{"compound": "regular Hf-O bond near the interface of HfO₂ on In-terminated InAs(001)", "system": "3.2 Å into the amorphous HfO2 from interface 1, the upper cation-terminated (001) face of InAs against HfO2, total charge 0, reaction: among the atoms of Hf-O + H2, a step that breaks In-O, In-O, O-Hf, O-Hf, Hf-O and H-H and forms In-O, In-H, O-Hf, O-H, O-Hf, Hf-O and Hf-O", "method": "r2SCAN+rVV10", "remark": "one path at one site in one model; not checked against measurements", "energy difference between final and initial states, E_f − Ei [eV]": 0.32}
{"compound": "HfO₂/SiO₂ gate stack on Si₀.₇₅Ge₀.₂₅(001) biaxially strained to Si", "system": "O atom (bonded to 2 Si at 1.61 to 1.65 Å with an angle of 138°; 4.7 Å from the defect's centre; 1.0 Å into the amorphous SiO2 from the Si0.75Ge0.25/SiO2 interface at the channel's upper face) at an O vacancy with added 2 F (charge 0; 0.2 Å into the Si0.75Ge0.25 from the Si0.75Ge0.25/SiO2 interface at the channel's upper face) in a stack", "method": "HSE06", "remark": "one small model of the interface; the alloy is an ordered stand-in", "q_O (IAO, ground state) [e]": -0.91}
{"compound": "reaction hfac* → CHC(CF3)O* + CF3CO* on Ir(100)", "system": "hfac: hexafluoroacetylacetonate", "method": "optB88-vdW//rev-vdW-DF2", "remark": "the same calculation in rev-vdW-DF2 missed its lab check", "reaction barrier measured from the adsorbed reactant [eV]": 0.59}
{"compound": "2H-AlN", "system": "Zr-vacancy pair (Zr_Al–V_N), charge -1, spin 1/2, about Cs symmetry, nucleus: N with 4 Al at 1.85 to 1.94 Å, 3.71 Å from the atom with the most spin, mean of 2 alike", "method": "DD-PBE0 on HSE06 geometries", "a_iso(¹⁴N) [MHz]": 2.21, "nitrogen-14 anisotropic hyperfine parameter (A∥ − a)/2 [MHz]": 0.56, "CQ(¹⁴N) [MHz]": -0.15, "local spin population from Voronoi analysis [electrons]": 0.008}
{"compound": "rock salt-type ZnO:Na,In (8.33% Na, 8.33% In, relative to all cations)", "system": "stress-free, one quasi-random Zn40Na4In4O48 cell", "method": "LDA", "remark": "the same calculation in HSE06 missed its lab check", "calculated band gap Eg (counting any defect levels) [eV]": 1.02}
{"compound": "clean Pd(111) surface", "system": "surface Pd atom (bonded to H and 9 Pd; level with the adsorbate-free surface's top heavy atom; one of 6 alike) beside reacted SiH3(NiPr2) (split into C6H14NSi (on Pd) and 3 × H (on Pd)), coverage 0.95 per nm²", "method": "r2SCAN+rVV10", "remark": "other products may be lower", "Pd–H bond length [angstrom]": 1.79, "shortest Pd–Pd bond length [angstrom]": 2.69, "maximum Pd–Pd bond length [angstrom]": 2.80}
{"compound": "polar orthorhombic (space group No. 29) Hf₀.₅Zr₀.₅O₂ co-substituted with Gd (12.5% of cation sites) and Si (6.25% of cation sites) plus compensating O-site vacancies (3.12% of O sites)", "system": "stress-free, one quasi-random Hf13Zr13Gd4Si2O62 cell", "method": "HSE06", "remark": "the polar phase is strongly distorted; a more distorted form of the stress-free polar phase is lower", "mean static relative permittivity at constant strain": 25.8, "ε11^S (static, a = long axis)": 20.8, "strain-clamped static dielectric constant εbb": 25.8, "clamped static relative permittivity along the polar axis c": 30.9}
{"compound": "TiTaN2", "space_group": "I41/amd", "system": "O migration by the interstitial mechanism, on the way O takes a site of N and pushes that atom out, in the fastest direction, along [001], under 1 bar each of H2O and H2, as if the solution stayed dilute and no compound formed", "method": "r2SCAN+rVV10 + harmonic transition-state theory on rescaled r2SCAN geometries and vibrations", "remark": "not checked against measurements; the real crystal is probably full of vacancies, unlike this ideal one; one saddle of the network is mostly a move of host atoms, with an assumed prefactor", "log10 permeability in atoms/(m·s) at 100 °C": -35.4, "log10 permeability in atoms/(m·s) at 400 °C": -10.7, "log10 permeability in atoms/(m·s) at 800 °C": 0.8}
{"compound": "amorphous InGaZnO₄ with a surface OH density of 6.9 nm⁻²", "system": "band of the symmetric Zn-O stretch of O bonded to Al and two Zn (mixed with the Zn-O stretch of OH bonded to two Zn; In-O stretch of OH bonded to Al and In; one mode per cell) at the reacting site after the step O-AlCl2* + H2O → O-AlCl(OH)* + HCl (earlier: AlCl3 monomer binds at O-H and loses Cl as HCl), 1.2 nm² cell", "method": "PBEsol", "remark": "not checked against measurements; one small patch, and a learned potential made the glass; the product may have lower forms; less sure, as it couples to atoms that were held; rough, from few k-points", "integrated IR absorption intensity per cell, summed over both in-plane polarisations [km/mol]": 31}
{"compound": "a-In–Ga–Zn–O with cation ratio In:Ga:Zn = 3:2:1", "system": "O atom (bonded to 3 In and 1 Zn; 3.25 Å from the defect) at interstitial H (charge +1; as a hydroxyl; nearest metals Ga at 2.4 Å, Zn at 2.7 Å, In at 2.7 Å, Ga at 2.8 Å and In at 3.2 Å)", "method": "r²SCAN", "remark": "not checked against measurements; a learned potential made the glass; without the cell's charged background, about 0.2 eV higher per unit of positive charge; with the core hole its sign may differ", "initial-state contribution to the O 1s binding energy shift from the average over O atoms in the defect-free film [eV]": -0.10, "initial-state chemical shift of the O 1s XPS binding energy from the same atom's defect-free value [eV]": 0.16}
{"compound": "diamond (C)", "system": "substitutional Cr impurity, charge -1, 1 unpaired electron, no free-carrier scattering, 1e20 defects/cm³", "method": "HSE06 (partly with r2SCAN force constants) + T-matrix and Boltzmann transport", "remark": "the same calculation in r2SCAN missed its lab check on dopants that give free carriers; leaves out scattering by the defect's spin or reorientation; rough, as its electronic state depends on the k-points", "⟨τph-def⁻¹⟩ at 4 THz [ns⁻¹]": 1.2, "⟨τph-def⁻¹⟩ at 6 THz [ns⁻¹]": 25, "⟨τph-def⁻¹⟩ at 8 THz [ns⁻¹]": 550, "⟨τph-def⁻¹⟩ at 12 THz [ns⁻¹]": 67, "⟨τph-def⁻¹⟩ at 16 THz [ns⁻¹]": 130, "⟨τph-def⁻¹⟩ at 24 THz [ns⁻¹]": 110}
{"compound": "Co substituting for Cu at the Σ5 (310)[001] symmetric tilt grain boundary in θ-CuAl2", "system": "1.1 solute atoms per nm²", "method": "r²SCAN", "remark": "may include another fault beside the boundary", "shortest Co-Al contact [angstrom]": 2.30, "shortest Co-Cu contact [angstrom]": 2.38, "Bader charge of the Co solute [e]": -3.66, "expansion normal to the boundary relative to the clean boundary [angstrom]": -0.02}
{"compound": "CH₃CH(CH₃)NH on the Ni/Si-terminated NiSi(010) surface (b < a < c setting)", "method": "optB88-vdW//rev-vdW-DF2", "remark": "the same calculation in rev-vdW-DF2 missed its lab check", "reaction energy to form it from the gases CH₄, NH₃ and H₂ [eV]": 0.62}
{"compound": "amorphous In₂O₃", "system": "In atom (bonded to 6 O; 3.88 Å from the defect) at interstitial H (charge -1; as a hydroxyl; nearest metals In at 2.6 Å, In at 2.7 Å, In at 2.8 Å, In at 2.8 Å and In at 2.9 Å)", "method": "r²SCAN", "remark": "such values missed their lab check, which had only other elements; a learned potential made the glass; metals trap two of the electrons, and in HSE06 such forms are almost never as stable as charge +1; includes a lasting rearrangement of the glass", "¹¹⁵In C_Q [MHz]": 100, "electric-field-gradient (EFG) asymmetry η": 0.45}
{"compound": "β-Si₃N₄(0001) (NH₂: 6.0 nm⁻², NH: 6.0 nm⁻²)", "system": "band of the Si-N stretch of NH2 bonded to Hf and Si (3 modes per cell) at the reacting site after the step N-H* + HfI4 → N-HfI3* + HI, 1.5 nm² cell", "method": "r2SCAN+rVV10", "remark": "not checked against measurements; the product may have lower forms", "IIR per cell (E ⊥ surface) [km/mol]": 140}
{"compound": "Si2CN4", "space_group": "Aea2", "system": "Pd on Si's site", "method": "G0W0@r2SCAN + r2SCAN relaxation energies", "remark": "less sure for a partly filled d or f shell; the host's gap may be too narrow; not converged with the cell's size; not checked against measurements", "(0/-) defect level above the top of the valence band [eV]": 2.17}
{"compound": "magnesium at the Σ3 (111) coherent twin boundary with a [11̄0] tilt axis in fcc copper", "system": "substituting for Cu, 6.02 solute atoms per nm²", "method": "r2SCAN + Landauer transport", "remark": "this method missed its lab check on pure metals' clean boundaries; the solute hardly binds there; the solute's site lies off the boundary plane; may not be converged", "added area-specific resistance vs. the undoped boundary [fΩ m²]": 0.0489, "area-specific resistance [fΩ m²]": 0.0740, "R̄ [%]": 7.63, "area-normalised Landauer conductance, G/A [×10¹⁵ S/m²]": 1.031}
{"compound": "clean InAs(110)", "system": "reaction Bi(CH3)3(g) → Bi(CH3)2* + CH3* (dissociative adsorption; Bi(CH3)2 goes to the As atom and CH3 to the In atom) at two bonded surface atoms (bare In and bare As), 1.57 nm² cell", "method": "RPBE//r2SCAN+rVV10", "remark": "not checked against measurements", "adsorption energy before reaction, E(adsorbed) − E(separated) [eV]": 0.05, "reaction energy relative to the separated reactants [eV]": -0.12}
{"compound": "Re", "space_group": "P6₃/mmc", "system": "substitutional Rh impurity", "method": "RPBE on r2SCAN geometries", "remark": "not checked against measurements", "Rh defect formation energy (reference: elemental bulk Rh) [eV]": -0.48}
{"compound": "BP", "space_group": "F-43m", "system": "interstitial Cu at the B core of the 30° Shockley partial, Burgers vector 1/6⟨112⟩, line along ⟨110⟩, glide plane (111), core structure: glide set, with its core atoms paired along the line, one defect per 12.8 Å of line", "method": "dielectric-dependent r2SCAN hybrid on r2SCAN geometries", "remark": "the same calculation in r2SCAN missed its lab check in Si; includes the potential of a charged line, which depends on the cell", "defect–dislocation binding energy for q = +1, positive for attraction [eV]": 1.95}
{"compound": "NiCl₂(101̄4) with one added NiCl₂ unit", "system": "reaction Ni(PEt3)* + PEt3(g) → Ni(PEt3)2* at the added Ni atom (originally bonded to 4 Cl), 1.44 nm² cell", "method": "HSE06-D3(BJ)//r2SCAN+rVV10", "remark": "not checked against measurements; another spin state is close in energy", "energy of reaction for ligand uptake [eV]": -1.22}
{"compound": "Mo3Al", "space_group": "Pm-3n", "system": "Sn migration by the vacancy mechanism, on Mo's site, paired with a vacancy of Mo", "method": "RPBE on r2SCAN geometries", "remark": "not checked against measurements; an upper bound; activation energies built on it missed their lab check", "migration barrier Em (∥ [010]) [eV]": 3.83, "upper bound on the 3D migration barrier [eV]": 4.03, "E_saddle,max (solute hops) − E_min (solute–vacancy pair) [eV]": 2.38}
{"compound": "Zn/Ta co-substituted rutile TiO₂ (1 Zn and 2 Ta per 16 f.u., each replacing one Ti)", "system": "lowest arrangement found, stress-free, space group Cm", "method": "PBEsol", "remark": "not checked against measurements; the rutile cell can't hold a distortion that may lower it", "lowest optical phonon frequency at q = 0 (48-atom cell, no non-analytic correction) [cm-1]": 52, "max. optical phonon freq. at Γ (48-atom cell, no NAC) [cm-1]": 847}
{"compound": "aqueous cleavage of the Si-O bond of SiF3-OAl(OH)3⁻ (a cluster model of a silicate of Al) by F⁻", "system": "3 further explicit waters, etchant at 1 mol/L, associative path", "method": "r2SCAN-D4/SMD//B3LYP-D4", "remark": "this method missed its lab check; in ωB97M-V/SMD it lies below a neighboring minimum, so is no barrier from that side; continuum solvation is poor at so high a charge; includes the metal's uptake of water; the metal may hold too few waters; forms with a further bridge, which can be much lower, were left out", "ΔG_TS1 relative to the sum of the isolated reactants (Si–F bond making, T = 25 °C) [kJ mol⁻¹]": 29.1}